Computed values

When orthorhombic MgZr2In (Fmmm, no. 69) is calculated with GGA-PBEsol, the average volume per atom is 21.1 Å³ per atom. When LiI (P-3m1) (+1% uniaxial strain along [1-100]) is calculated with vdW-DF2, the energy relative to the unstrained structure is 0.139 meV atom⁻¹ and the uniaxial stress σ (positive in tension) is 0.141 GPa. We ran rev-vdW-DF2 on MgTe (P-3m1) and found that its calculated energy band gap is 1.86 eV. Experimentally, MgTe (phase not stated) has a band gap of 3.5 eV (approximate). When orthorhombic ZnCd2STe2 (C222, no. 21) is calculated with GGA-PBEsol (remark: without LO-TO splitting), the top zone-centre optical mode is 247 cm-1. We ran MACE-MPA-0 (machine-learned potential) on trigonal ordered Ga0.625In0.375N (P3m1, no. 156) and found that its lowest zone-center optical phonon frequency (negative if imaginary) is 39.78 cm-1. When NiV2O6 (C2/m) is calculated with vdW-DF, the maximum atom-resolved spin moment is 1.489 μ_B. We ran vdW-DF-cx on LuTi2Ga4 (I4/mmm) (+2.4% uniaxial strain along [001]) and found that its density of electronic states g(E) within roughly 0.2 eV on either side of the Fermi level is 0.848 states/eV per atom. When NaBrF4 (I-4) is calculated with HSE, the calculated energy band gap is 5.26 eV. When orthorhombic Ti2HfC3 (Immm, no. 71) is calculated with DFT-LDA, the average volume per atom is 10.5 Å³ per atom. We ran GGA-PBEsol on rock-salt PbSe (under +4.5% shear between [110] and [001]) and found that its calculated energy band gap is 0.00 eV. As measured, unstrained PbSe (halite, Fm-3m) has a band gap of 0.27 eV. When CaRuZn2 (P4/mmm) is calculated with PET-OMAD-S (machine-learned potential), the Hill-averaged shear modulus G_H is 48.25 GPa, the modulus of elasticity (Hill average) is 122.8 GPa, the C11 is 135.6 GPa, the C12 is 89.67 GPa, the C13 is 61.32 GPa and the C33 is 122.5 GPa. When monoclinic Rb2ZrClI3Br2 (Cm, no. 8) is calculated with HSE, the average distance from Br to the nearest atom is 2.613 Å and the average distance from I to the nearest atom is 2.888 Å. We ran HSE on rhombohedral BeCd2ZnS4 (R3m, no. 160) and found that its calculated min. direct gap is 2.598 eV. When trigonal SrLa3Al8 (P3m1, no. 156) is calculated with GGA-PBEsol, the C33 is 90.74 GPa, the C44 is 37.10 GPa, the Hill-averaged Poisson ratio is 0.254, the polycrystalline P-wave velocity is 5.091 km s⁻¹, the transverse acoustic velocity v_T in polycrystalline form is 2.924 km s⁻¹ and the θ_D from elastic constants is 344.5 K. We ran PBEsol+D3(BJ) on cubic NaAgS (F-43m, no. 216) (remark: without LO-TO splitting) and found that its top zone-centre optical mode is 274 cm-1. When triclinic Nb2MoO8 (P1, no. 1) is calculated with GGA-PBEsol (remark: without LO-TO splitting), the top zone-centre optical mode is 943 cm-1. When orthorhombic ordered Cs2AuSb0.5P0.5 (Amm2, no. 38) is calculated with HSE, the average volume per atom is 39.6 Å³ per atom. When trigonal KHf2N3 (P-3m1, no. 164) is calculated with PBEsol on HSE06 bands with spin–orbit coupling, the 300 K electron mobility averaged over x, y and z is 85.19 cm²/Vs, the electron mobility in the ab plane at 300 K is 88.10 cm²/Vs, the c-axis electron mobility at 300 K is 79.36 cm²/Vs, the directionally averaged hole mobility at 300 K is 72.20 cm²/Vs, the hole drift mobility μ_p (⊥ c, T = 300 K) is 106.9 cm²/Vs and the c-axis μ_p at 300 K is 2.886 cm²/Vs. When orthorhombic TiHfWC3 (Imm2, no. 44) is calculated with HSE12s, the density of electronic states g(E) within roughly 0.2 eV on either side of the Fermi level is 0.241 states/eV per atom. We ran DFT-LDA on tetragonal ordered LiGa0.5Al0.5O2 (I-4, no. 82) and found that its average volume per atom is 10.0 Å³ per atom. When tetragonal Sr2Ir2AlSi (P4mm, no. 99) (-4.5% (001) biaxial strain) is calculated with MACE-MPA-0 (machine-learned potential), the average volume per atom is 23.9 Å³ per atom. We ran GLLB-SC on SrPbN2 (I-42d) and found that its CBM effective mass is 0.30 m_e. When SrMoF6 (P312) (+0.8% biaxial strain in the (11-20) plane) is calculated with AM05, the maximum atom-resolved spin moment is 1.634 μ_B, the energy relative to the unstrained structure is 0.159 meV atom⁻¹ and the mean in-plane stress σ_∥ (positive = tensile) is 0.260 GPa. We ran mTASK on monoclinic Hf2GePtS8 (C2/m, no. 12) (constrained to the Hf2SnPtS8 lattice) and found that its calculated min. direct gap is 1.310 eV. When orthorhombic H5NBr2 (Imm2, no. 44) (at 4 GPa) is calculated with DFT-LDA, the average volume per atom is 12.6 Å³ per atom. We ran PBEsol+D3(BJ) on monoclinic Li2CuGaF6 (C2/m, no. 12) and found that its average volume per atom is 11.1 Å³ per atom. We ran r²SCAN on rhombohedral NaRuF6 (R-3, no. 148) (remark: doubtful: two programs disagree under PBEsol) and found that its lowest zone-center optical phonon frequency (negative if imaginary) is 82.20 cm-1. When tetragonal TaNbCu3Ag3 (P4mm, no. 99) is calculated with PET-OMAD-S (machine-learned potential), the B_0 is 154 GPa. We ran GGA-PBEsol on orthorhombic CuBiHfS4 (Imma, no. 74) (remark: doubtful: the gap is so narrow that the bands may be inverted) and found that its hole effective mass (harmonic mean over directions) is 0.609 m_e. We ran PET-OMat-S (machine-learned potential) on BaMgCdGe2 (F222) and found that its average volume per atom is 25.5 Å³ per atom. When monoclinic PbSnTeSe (P21/m, no. 11) is calculated with GGA-PBEsol (remark: without LO-TO splitting), the top zone-centre optical mode is 122 cm-1. We ran HSE on tetragonal ordered MnIn0.5Al0.5 (P4/mmm, no. 123) (remark: doubtful) and found that its lowest zone-center optical phonon frequency (negative if imaginary) is 90.12 cm-1.